Calculated properties

We ran PBE0-D3(BJ)/SMD//B3LYP-D4 on the aqueous cleavage of the Si-Si bond of SiF3-SiH2BH3⁻ (a cluster model of boron-doped silicon) by F⁻ (3 further explicit waters, etchant at 1 mol/L, associative path) (remark: this method missed its lab check; continuum solvation is poor at so high a charge) and found that its free energy of the pre-reaction complex with respect to the isolated reactants at 25 °C is 39.7 kJ mol⁻¹, its G(adduct intermediate) − G(separated reactants) at 25 °C is 19.3 kJ mol⁻¹, its Gibbs energy of the second transition state relative to the separated reactants (Si-O forms, Si-Si breaks and H transfer, 25 °C) is 130.3 kJ/mol and its free energy of the product complex with respect to the isolated reactants at 25 °C is -87.2 kJ mol⁻¹.
When polar orthorhombic (Pca21) Hf0.5Zr0.5O2 with Sr on 3.12% of the cation sites and compensating vacancies on 1.56% of the O sites ((111) film at +1% biaxial strain, one quasi-random Zr16Hf15SrO63 cell, uniform polarization reversal with the polar and spacer layers swapping roles) is calculated with r2SCAN (remark: not checked against measurements), the energy barrier to polarisation reversal, ΔE_b is 52.2 meV per formula unit, the reaction energy of polarization switching, E_final − E_initial, without dopant rearrangement is 14.6 meV per formula unit and the spontaneous polarization P_s (half the switched charge along c) is 45.3 μC/cm².
When H_i in a-In-Si-O (In:Si = 14:1) (charge -1, with H bonded to In at 1.74 Å, and 2.43 Å from the nearest O) is calculated with r2SCAN (remark: a learned potential made the glass; this method's wavenumbers just missed their lab check), the highest-frequency H vibrational mode (harmonic) is 1682 1/cm and the net Bader charge of H is -0.38 e.
When a Ga atom (bonded to 6 O; 3.87 Å from the defect) at interstitial H (charge -1; as H on metal; nearest metals Ga at 1.5 Å, In at 2.3 Å, Ga at 3.2 Å, In at 3.3 Å and Ga at 3.3 Å) in amorphous indium gallium oxide with an atomic In:Ga ratio of 1:1 is calculated with LAK on r2SCAN geometries (remark: such values missed their lab check; a learned potential made the glass; usually not the lowest form at this charge), the gallium-71 quadrupolar coupling C_Q is 6.1 MHz.
When the band of the symmetric C-H stretch of CH3 bonded to Ga (mixed with the symmetric C-H stretch of CH3 bonded to Si; 2 modes per cell) at the reacting site after the step Ga(CH3)3(g) → Ga(CH3)2* + CH3* (at two bonded surface atoms (bare Si and bare Si)) on otherwise H-terminated Si(110) (1.3 nm² cell) is calculated with r2SCAN+rVV10 (remark: the product may have lower forms), the harmonic vibrational frequency of the band's lowest mode is 3003 1/cm and the harmonic wave number of the uppermost mode in the band is 3014 1/cm.
We ran PBEsol ΔSCF on r2SCAN+rVV10 geometries on a C atom (in C4H12NSi; bonded to 3 H and C; one of 2 alike) of the adsorbed product of the step O-H* + SiH2(NEt2)2 → O-SiH2(NEt2)* + HNEt2 on hydroxylated monoclinic HfO2(-111), with 2.3 terminal OH, 2.3 bridging OH and 2.3 H2O per nm² (coverage 0.76 per nm²) (remark: not checked against measurements; the product may have lower forms) and found that its C 1s chemical shift with respect to C bonded to 3 H and C in BDEAS vapor is -0.48 eV.
We ran r2SCAN on an O atom (bonded to 2 Ga and 1 Zn; 3.24 Å from the defect) at an O vacancy with one H 3.6 Å away (charge -1; as H on metal; the missing O was bonded to 2 Ga and 1 Zn; the metals nearest to the vacant site are Ga at 1.5 Å, Ga at 1.6 Å, Zn at 2.1 Å, Ga at 3.2 Å and Ga at 3.2 Å) in amorphous gallium zinc oxide with an atomic Ga:Zn ratio of 2:1 (remark: not checked against measurements; a learned potential made the glass; metals trap two of the electrons; includes a lasting rearrangement of the glass; without the cell's charged background, about 0.2 eV higher per unit of positive charge; with the core hole its sign may differ) and found that its initial-state chemical shift of the O 1s binding energy from its mean in the defect-free film is -0.23 eV and its initial-state ΔBE(O 1s) vs. the same atom without the defect is -0.29 eV.
When the Ti_Si defect near the polar-face SiO2/4H-SiC interface (1.3 Å into the 4H-SiC from interface 2, the C face, (000-1), of 4H-SiC against SiO2, at a site bonded to 4 C) is calculated with TASK (remark: one site in one model; one charge is only metastable), the ε(+1/0) − E_VBM, 4H-SiC is -0.09 eV and the ε(0/-1) − E_VBM, 4H-SiC is 3.02 eV.
We ran PBEsol on an isolated Mo adatom on Al(111) whose top layer contains Bi at a fraction of 1/4 (remark: the same calculation in r2SCAN+rVV10 missed its lab check on metal adatoms; the adatom is metastable, as it's lower once it enters or rearranges the surface; the adatom is partly embedded, or the surface buckles under it; the added element's arrangement is assumed) and found that its adatom adsorption energy, E_ads = E(slab+atom) − E(slab) − E(atom) is -4.643 eV.
We ran HISS on Tc on Zr's site in monoclinic ZrO2 (P21/c) (net spin 3 μB at charge 0 and 2 μB at charge -1) (remark: such values missed their lab check) and found that its spectral width of the emission at T = 0 K (e⁻ capture, initial q = 0) is 0.58 eV.
We ran r2SCAN on interstitial Ag in amorphous In2O3 (charge +2, mean over cells' lowest sites) (remark: this method missed its lab check; a learned potential made the glass) and found that its nearest-neighbor distance of Ag is 2.14 Å.
We ran TASK on an O vacancy with 2 N in place of 2 O beside it near the interface of Al2SiO5 on GaN(0001) (0.8 Å into the amorphous Al2SiO5 from interface 1, the Ga face, (0001), of GaN against Al2SiO5) (remark: one site in one model; shallow levels aren't counted; involves a charge at which two N have bonded as N2 or its anion; the defect moves or rebonds away from this site; includes a wider rearrangement of the stack; its depth differs with its charge) and found that its energetically favoured charge state with E_F at the top of the GaN valence band is 4 e and its q(E_F = E_CBM), GaN is -2 e.
When a missing N atom complexed with Hf substituting for Al in aluminium nitride (AlN) (charge -1, spin 1/2, about C1 symmetry, nucleus: Al with 4 N at 1.87 to 1.90 Å, 5.28 Å from the atom with the most spin) is calculated with r2SCAN on HSE06 geometries, the ²⁷Al quadrupolar coupling constant is 2.13 MHz and the net spin within the atom's Voronoi cell is 0.011 electrons.
When C on Si's site next to Sc on Si's site in 4H-SiC (P63mc) (4H polytype, charge -1, on the Si site with 4 C at 1.88 to 1.89 Å, atom: C with 4 C at 1.60 to 1.71 Å, part of the defect) is calculated with r2SCAN ΔSCF (remark: such values missed their lab check), the C 1s core-level shift with respect to the site-averaged pristine bulk value is 2.95 eV, the initial-state contribution to the C 1s core-level shift relative to the average over C sites in the perfect crystal is 3.12 eV and the final-state term of the C 1s CLS (referenced to the mean of all C sites in the defect-free bulk) is -0.17 eV.
We ran PBEsol on r2SCAN geometries on Ir diffusion by exchange with a vacancy in tungsten monocarbide (WC) (No. 187) (on W's site, paired with a vacancy of W) (remark: not checked against measurements) and found that its impurity–vacancy binding energy (positive if attractive) is 0.65 eV.
We ran HSE06 on Mn substituting for Ga complexed with Li substituting for Ga in gallium mononitride (GaN) (charge -2, spin 2, about Cs symmetry, nucleus: Ga with 4 N at 1.93 to 1.96 Å, 3.23 Å from the atom with the most spin, mean of 2 alike) and found that its ⁶⁹Ga quadrupole coupling constant is -7.28 MHz, its asymmetry parameter of the electric-field-gradient (EFG) tensor is 0.34, its net spin within the atom's Voronoi cell is 0.008 electrons, its PAW-sphere s spin population of the atom is 0.003 electrons, its integrated p spin density inside the atomic PAW sphere is 0.003 electrons and its d-orbital spin population in the atom's PAW sphere is 0.002 electrons.
When a suspended (101)-oriented film, 0.66 nm in thickness, of Ru2Al3 (No. 139) (11 atomic layers, both faces Al-terminated and cut 0.58 Å above the next Al layer, 300 K, current along [010]) is calculated with r2SCAN (remark: not checked against measurements), the ballistic conductance per unit width for a Fermi level shift of -0.2 eV is 5.18 G₀/nm, the ballistic conductance per unit width for a Fermi level shift of -0.1 eV is 4.83 G₀/nm, the ballistic conductance per unit width for a Fermi level shift of +0.1 eV is 4.41 G₀/nm and the ballistic conductance per unit width for a Fermi level shift of +0.2 eV is 4.18 G₀/nm.
When the reaction C2* → 2 C* on Ir(100) is calculated with optB88-vdW//rev-vdW-DF2 (remark: not checked against measurements), the Δ_rE for separately adsorbed species is -1.07 eV.
We ran r2SCAN with semicore states on a Ga atom (bonded to 5 O at 1.88 to 2.14 Å) in amorphous indium gallium oxide with an atomic In:Ga ratio of 1:5 (defect-free, quenched sample 8) (remark: such values missed their lab check; a learned potential made the glass) and found that its gallium-71 quadrupolar coupling C_Q is -16.7 MHz.
We ran G0W0@ωB97X-D3(BJ)//ωB97X-D3(BJ) on gaseous SbI3 (name: antimony triiodide) (remark: not checked against measurements) and found that its binding energy of occupied level 8 counted down from the HOMO, degenerate levels counted once is 22.4 eV.
When the hydrogen interstitial (H_i) in the vicinity of the bixbyite In2O3(001)–amorphous Al2O3 interface (2.6 Å into the bixbyite In2O3 from interface 2, bonded to 1 O at charge +1, bonded to 1 In at charge -1) is calculated with r2SCAN (remark: one site in one model; a metastable level in HSE06; the same calculation in HSE06 missed its lab check), the charge-transition level (0/-1) above the valence band edge of bixbyite In2O3 is 1.53 eV.
When Sb migration by the vacancy mechanism in NiAl (Pm-3m) (starting from Sb on Ni's site and a vacancy of Ni, whose lowest pair has Sb moved to Al's site) is calculated with PBEsol on r2SCAN geometries (remark: the same calculation in r2SCAN missed its lab check; may not be converged with the cell's size; an upper bound), the Q at fixed vacancy concentration is 1.82 eV.
We ran RPBE ΔSCF on r2SCAN+rVV10 geometries on a C atom (bonded to 2 H, C and Zn, and to Ta of the surface; one of 2 alike) of intact adsorbed ZnEt2 on adsorbate-free cubic-phase TaN(100) with structural distortion (coverage 0.65 per nm²) (remark: not checked against measurements; the thin slab distorts; the surface is metastable, as it has a lower form; the slab is probably too thin, so it may be 0.4 eV off) and found that its core-level C 1s binding-energy shift (relative to C bonded to 2 H, C and Zn in gaseous ZnEt2, after adding the adsorbate-free surface's work function) is -1.52 eV.
When gaseous Sb(OMe)3 (name: trimethoxoantimony) is calculated with G0W0@ωB97X-D3(BJ)//ωB97X-D3(BJ) (remark: not checked against measurements), the binding energy of occupied level 2 counted down from the HOMO, degenerate levels counted once is 10.3 eV, the binding energy of occupied level 3 counted down from the HOMO, degenerate levels counted once is 10.6 eV, the binding energy of occupied level 4 counted down from the HOMO, degenerate levels counted once is 10.9 eV, the binding energy of occupied level 5 counted down from the HOMO, degenerate levels counted once is 11.2 eV, the binding energy of occupied level 6 counted down from the HOMO, degenerate levels counted once is 11.7 eV and the binding energy of occupied level 7 counted down from the HOMO, degenerate levels counted once is 12.8 eV.
We ran ωB97M-V//ωB97X-D3(BJ) on the protonolysis reaction SiH(CH3)3(g) + CH3SH(g) → SiH(CH3)2(SCH3)(g) + CH4(g) and found that its enthalpy of reaction at 298 K is -61.4 kJ mol⁻¹, its reaction Gibbs energy Δ_rG at 100 °C and 1 bar is -56.9 kJ mol⁻¹, its reaction Gibbs energy Δ_rG at 200 °C and 1 bar is -55.2 kJ mol⁻¹, its reaction Gibbs energy Δ_rG at 300 °C and 1 bar is -53.3 kJ mol⁻¹ and its reaction Gibbs energy Δ_rG at 400 °C and 1 bar is -51.2 kJ mol⁻¹.
We ran DD-PBE0 on HSE06 geometries on Tc substituting for Zn in zinc monoxide (ZnO) (charge +3, spin 1, about C3v symmetry, nucleus: Zn with 4 O at 1.90 to 2.24 Å, 3.11 Å from the atom with the most spin, mean of 3 alike) and found that its C_Q(⁶⁷Zn) is 45.6 MHz and its net spin within the atom's Voronoi cell is 0.008 electrons.
When the etch step (*N)2(*NH)SiF + HF(g) + H2O(g) → (*N)2SiF2···*NH2 + H2O(g) (HF adding across the Si-N back bond (to *NH), with H2O as the proton's relay; biaxially strained by +4%) on β-Si3N4(0001) with 6.0 NH2 and 6.0 NH per nm² (1.62 nm² cell) is calculated with HSE06-D3(BJ)//r2SCAN+rVV10 (remark: not checked against measurements), the ΔE_ads of the co-adsorbed reactant pair (negative if favorable) is -1.30 eV.
We ran r2SCAN on Au diffusion along the Σ11 (113)[1-10] symmetric tilt grain boundary in fcc Rh (remark: this method missed its lab check) and found that its diffusion activation energy along [1-10], including any defect formation is 2.48 eV, its diffusion activation energy along [33-2], including any defect formation is 3.29 eV, its activation energy in the easiest direction minus the bulk value is -0.96 eV and its ΔQ + E_seg for the direction of lowest activation energy, with ΔQ = Q_gb − Q_bulk is -1.29 eV.
When dissolved K in Ag (Fm-3m) is calculated with r2SCAN (remark: this method missed its lab check on differences between solutes), the equilibrium vacancy-mechanism diffusion activation energy Q, measured from its lowest-energy site is 1.05 eV.
When Zr on Zn's site in Zn2SnO4 (P4122) (on the 4a site with 6 O neighbours at a mean 2.13 Å) is calculated with HSE06, the nearest-neighbour Zr–O distance, charge state +2 is 2.01 Å and the off-centre displacement of the Zr atom at charge +2 is 0.09 Å.
We ran HSE06 on interstitial Cl in galena (PbS) (Fm-3m) (remark: a lower state may be missing; this method missed its lab check) and found that its lowest thermodynamically stable charge state is -1 e.
We ran DD-r2SCAN + one-dimensional multiphonon theory with HSE06 coupling on N substituting for O complexed with Mg substituting for Zn in indium gallium zinc oxide (InGaZnO4) (No. 10) (with its cations ordered, on the O site with 2 Ga + 2 Zn neighbours at a mean 1.99 Å, net spin 2 μB at charge +3 and 1 μB at charge +2, in a metastable form at charge +3) (remark: one charge is never the lowest (negative U); the pair isn't bound at some charges; other routes probably dominate; depends on where the coupling is taken; such values missed their lab check badly, and real capture can be far faster) and found that its electron capture cross section by direct multiphonon emission at 300 K for the defect in charge state +3 is 4.7e-16 cm².